First-principles data

1. WSeS (space group P-6m2), neutral Se-on-W antisite (next to 3 S and 3 Se), 36-atom cell: PBE+D3(BJ) (remark: doubtful) total spin moment ms of the cell 0.404 μB, highest spin moment of any atom 0.114 μB
2. rocksalt scandium antimonide(001) surface, 17.6 Å film: MACE-MPA-0 (machine-learned potential) γ_surf 0.53 J/m²